* amorphous 1:4:1 indium-gallium-zinc oxide, O atom (bonded to 2 Ga and 1 Zn; 3.29 Å from the defect) at interstitial H (charge -1; as H on metal; nearest metals Ga at 1.6 Å, Zn at 1.8 Å, Ga at 2.8 Å, Ga at 2.9 Å and Ga at 3.0 Å): r2SCAN meta-GGA (remark: such values missed their lab check; a learned potential made the glass; usually not the lowest form at this charge) ¹⁷O QCC (C_Q) 4.93 MHz, asymmetry parameter of the nuclear quadrupole interaction 0.56
* amorphous GaZnO_x (Ga/Zn = 1/1), O atom (bonded to 2 Ga and 1 Zn; 2.70 Å from the defect) at interstitial H (charge -1; as a hydroxyl; nearest metals Zn at 2.2 Å, Zn at 2.3 Å, Ga at 2.4 Å, Ga at 2.5 Å and Zn at 2.6 Å): LAK on r2SCAN geometries (remark: such values missed their lab check; a learned potential made the glass; metals trap two of the electrons; includes a lasting rearrangement of the glass; the sign means little, as η is near 1) ¹⁷O QCC (C_Q) -4.88 MHz
* amorphous InGaO_x (In/Ga = 1/5), O atom (bonded to 3 Ga at 1.80 to 2.10 Å), defect-free, quenched sample 4: HSE06 on r2SCAN geometries (remark: such values missed their lab check; a learned potential made the glass; the sign means little, as η is near 1) ¹⁷O QCC (C_Q) 4.99 MHz
* amorphous In$_2$O$_3$ (a-In$_2$O$_3$), O atom (bonded to 4 In; 3.41 Å from the defect) at an O vacancy holding two H (charge 0; as two H on metals; the missing O was bonded to 3 In; nearest metals In at 2.2 Å, In at 2.3 Å, In at 2.4 Å, In at 3.2 Å and In at 3.2 Å): LAK on r2SCAN geometries (remark: such values missed their lab check; a learned potential made the glass) ¹⁷O QCC (C_Q) -2.85 MHz
* amorphous InZnO_x (In/Zn = 1/2), O atom (bonded to 2 In and 1 Zn at 2.02 to 2.12 Å), defect-free, quenched sample 6: r2SCAN meta-GGA (remark: such values missed their lab check; a learned potential made the glass) ¹⁷O QCC (C_Q) 4.51 MHz, asymmetry parameter of the nuclear quadrupole interaction 0.28
* amorphous 1:3:6 indium-gallium-zinc oxide, O atom (bonded to 1 Ga and 3 Zn; 3.19 Å from the defect) at an O vacancy holding one H (charge +1; as H on metal; the missing O was bonded to 1 In, 1 Ga and 2 Zn; nearest metals Zn at 1.9 Å, Zn at 2.0 Å, Ga at 2.4 Å, In at 2.4 Å and Zn at 2.9 Å): HSE06 on r2SCAN geometries (remark: such values missed their lab check; a learned potential made the glass) ¹⁷O QCC (C_Q) -3.21 MHz
* amorphous 1:1:2 indium-gallium-zinc oxide, O atom (bonded to 2 In and 2 Zn; 2.61 Å from the defect) at an O vacancy (charge +2; the missing O was bonded to 4 In; nearest metals In at 2.3 Å, In at 2.4 Å, In at 2.4 Å, Zn at 2.8 Å and In at 3.3 Å): r2SCAN meta-GGA (remark: such values missed their lab check; a learned potential made the glass; includes a lasting rearrangement of the glass) ¹⁷O QCC (C_Q) 2.92 MHz, asymmetry parameter of the nuclear quadrupole interaction 0.64
* amorphous In-Ga-Zn oxide (In:Ga:Zn = 2:3:1), O atom (bonded to 2 In, 1 Ga and 1 Zn at 1.89 to 2.43 Å), defect-free, quenched sample 5: HSE06 on r2SCAN geometries (remark: such values missed their lab check; a learned potential made the glass) ¹⁷O QCC (C_Q) -3.72 MHz
* amorphous 3:2:1 indium-gallium-zinc oxide, O atom (bonded to 3 In and 1 Ga; 3.57 Å from the defect) at interstitial H (charge +1; as a hydroxyl; nearest metals In at 2.6 Å, In at 2.6 Å, Ga at 2.6 Å, Ga at 2.7 Å and In at 3.0 Å): r2SCAN meta-GGA (remark: such values missed their lab check; a learned potential made the glass) ¹⁷O QCC (C_Q) -2.64 MHz, asymmetry parameter of the nuclear quadrupole interaction 0.64
* amorphous 10:1:1 indium-gallium-zinc oxide, O atom (bonded to 2 In and 1 Ga; 3.20 Å from the defect) at an O vacancy with one H 3.1 Å away (charge -1; as H on metal; the missing O was bonded to 4 In; the metals nearest to the vacant site are In at 1.7 Å, In at 1.9 Å, In at 2.2 Å, In at 3.1 Å and In at 3.7 Å): HSE06 on r2SCAN geometries (remark: such values missed their lab check; a learned potential made the glass; it may ionize in a larger cell; metals trap two of the electrons, and in HSE06 such forms are almost never as stable as charge +1) ¹⁷O QCC (C_Q) 3.53 MHz
* amorphous InGaZnO$_4$ (a-InGaZnO$_4$), O atom (neighbours Ga at 2.02 Å (which has 5 O), In at 2.08 Å (5 O), In at 2.10 Å (5 O), Zn at 2.40 Å (5 O); 2.55 Å from the defect) at an O vacancy with one H 2.2 Å away (charge -1; as H on metal; the missing O was bonded to 1 In, 1 Ga and 1 Zn; the metals nearest to the vacant site are In at 1.6 Å, Ga at 1.7 Å, Zn at 2.5 Å, Zn at 2.7 Å and Ga at 3.7 Å): LAK on r2SCAN geometries (remark: such values missed their lab check; a learned potential made the glass; metals trap two of the electrons, and in HSE06 such forms are almost never as stable as charge +1) ¹⁷O QCC (C_Q) 3.80 MHz, asymmetry parameter of the nuclear quadrupole interaction 0.12
* amorphous InGaO_x (In/Ga = 1/1), O atom (bonded to 3 In and 1 Ga; 3.36 Å from the defect) at an O vacancy with one H 2.1 Å away (charge -1; as H on metal; the missing O was bonded to 1 In and 2 Ga; the metals nearest to the vacant site are Ga at 1.4 Å, In at 1.7 Å, Ga at 2.5 Å, Ga at 3.4 Å and Ga at 3.4 Å): HSE06 on r2SCAN geometries (remark: such values missed their lab check; a learned potential made the glass; the structure isn't a minimum in HSE06; metals trap two of the electrons, and in HSE06 such forms are almost never as stable as charge +1) ¹⁷O QCC (C_Q) 1.74 MHz
* amorphous 2:1:3 indium-gallium-zinc oxide, O atom (bonded to 2 In and 2 Zn; 2.67 Å from the defect) at interstitial H (charge -1; as a hydroxyl; nearest metals Zn at 2.5 Å, In at 2.5 Å, Zn at 2.5 Å, Zn at 2.6 Å and In at 2.7 Å): r2SCAN meta-GGA (remark: such values missed their lab check; a learned potential made the glass; it may ionize in a larger cell; metals trap two of the electrons, and in HSE06 such forms are almost never as stable as charge +1) ¹⁷O QCC (C_Q) -2.55 MHz, asymmetry parameter of the nuclear quadrupole interaction 0.09
* amorphous InZnO_x (In/Zn = 1/3), O atom (bonded to 1 In and 3 Zn at 1.92 to 2.13 Å), defect-free, quenched sample 6: HSE06 on r2SCAN geometries (remark: such values missed their lab check; a learned potential made the glass; the sign means little, as η is near 1) ¹⁷O QCC (C_Q) -2.04 MHz
* amorphous 1:1:4 indium-gallium-zinc oxide, O atom (bonded to 2 Ga and 1 Zn; 3.35 Å from the defect) at an O vacancy holding one H (charge -1; as H on metal; the missing O was bonded to 1 Ga and 2 Zn; nearest metals Ga at 1.6 Å, Zn at 1.7 Å, Zn at 2.3 Å, Zn at 3.1 Å and Zn at 3.2 Å): LAK on r2SCAN geometries (remark: such values missed their lab check; a learned potential made the glass; metals trap two of the electrons, and in HSE06 such forms are almost never as stable as charge +1) ¹⁷O QCC (C_Q) 2.44 MHz
* amorphous InZnO_x (In/Zn = 2/1), O atom (bonded to 3 In; 3.00 Å from the defect) (the higher in coupling of 2 such) at an O vacancy (charge +2; the missing O was bonded to 3 In and 1 Zn; nearest metals Zn at 2.0 Å, In at 2.4 Å, In at 2.5 Å, In at 2.6 Å and In at 3.3 Å): r2SCAN meta-GGA (remark: such values missed their lab check; a learned potential made the glass) ¹⁷O QCC (C_Q) 4.24 MHz, asymmetry parameter of the nuclear quadrupole interaction 0.26